First-principles data

ordered GeSe0.875S0.125 (P-1, triclinic), holes by r2SCAN with spin–orbit coupling (remark: The undoped crystal's own electrons and holes change the coefficient by 10 μV/K or more up to 10¹⁸ per cm³ at 900 K, and the second set's often at heavier doping and lower temperature too. Those values hang on the gap, and on giving electrons and holes the same relaxation time. r2SCAN usually makes a gap too narrow. HSE06 gives these bands a gap of 1.39 eV) => thermoelectric power (TEP) at 300 K with doping of 1e+18 per cubic centimetre 531 μV K⁻¹, thermoelectric power (TEP) at 300 K with doping of 1e+19 per cubic centimetre 335 μV K⁻¹, thermoelectric power (TEP) at 300 K with doping of 1e+20 per cubic centimetre 161 μV K⁻¹, thermoelectric power (TEP) at 300 K with doping of 1e+21 per cubic centimetre 41 μV K⁻¹
Be2(BO3)F (R-3c, rhombohedral) by DFT-r2SCAN => ε(0) 4.1
Cr(N2H5)2(SO4)2 (P-1, triclinic) by r2SCAN+rVV10 and HSE06 => wavenumber of the most intense infrared band 3071 cm^-1, absolute infrared intensity of the most intense band 2886 km/mol, summed IR intensity ΣI_IR 18168 km/mol, max. polar LO freq. 3437 cm^-1
double perovskite Ba2InTaO6 by DFT-r2SCAN => isotropic average of the static dielectric tensor 25.3, average polar optical phonon energy ħω_po 63 meV, mean phonon frequency 36 meV [measured: static permittivity = 37.2 (ceramic, microwave frequency)]
Rh2O3 (R-3c, rhombohedral) by DFT-r2SCAN => wavenumber of the most intense infrared band 541 cm^-1, absolute infrared intensity of the most intense band 731 km/mol, summed IR intensity ΣI_IR 1799 km/mol, max. polar LO freq. 642 cm^-1
C18H12N6O4Zn (C2, monoclinic), holes by r2SCAN with spin–orbit coupling (remark: The holes are so heavy that they may hop rather than move in bands, which the calculation assumes) => thermoelectric power (TEP) at 300 K with doping of 1e+18 per cubic centimetre 685 μV K⁻¹, thermoelectric power (TEP) at 300 K with doping of 1e+19 per cubic centimetre 487 μV K⁻¹, thermoelectric power (TEP) at 300 K with doping of 1e+20 per cubic centimetre 292 μV K⁻¹, thermoelectric power (TEP) at 300 K with doping of 1e+21 per cubic centimetre 115 μV K⁻¹
CuPt-ordered In0.5Ga0.5P by HSE06 with spin–orbit coupling => thermopower of the undoped material at 900 K assuming DOS-proportional scattering -804 μV K⁻¹
MgCd2O3 (P-3m1, trigonal) by DFT-r2SCAN => specific heat cv at 298 K 0.428 J/(g K)
VFe4AlSi2 (R-3m, rhombohedral), at T = 600 K by DFT-r2SCAN => 50% quantile of the κL-weighted phonon frequency distribution 204 cm^-1, 90% quantile of the κL-weighted phonon frequency distribution 307 cm^-1
LiP5 (Pna21) by r2SCAN with spin–orbit coupling => intrinsic electrical conductivity divided by the relaxation time at 900 K 0.0012 ×10¹⁸ per Ω m s
Zn2SiS4 (I-42m), electrons by HSE06 with spin–orbit coupling => thermoelectric power (TEP) at 900 K with doping of 1e+18 per cubic centimetre -547 μV K⁻¹, thermoelectric power (TEP) at 900 K with doping of 1e+19 per cubic centimetre -353 μV K⁻¹, thermoelectric power (TEP) at 900 K with doping of 1e+20 per cubic centimetre -195 μV K⁻¹, thermoelectric power (TEP) at 900 K with doping of 1e+21 per cubic centimetre -116 μV K⁻¹
C8H10K4O13 (C2, monoclinic), holes by r2SCAN with spin–orbit coupling (remark: The holes are so heavy that they may hop rather than move in bands, which the calculation assumes) => peak τ-scaled power factor σS²/τ at 300 K 4.7 ×10¹⁰ W/(m K² s), peak τ-scaled power factor σS²/τ at 600 K 5.2 ×10¹⁰ W/(m K² s), peak τ-scaled power factor σS²/τ at 900 K 5.2 ×10¹⁰ W/(m K² s)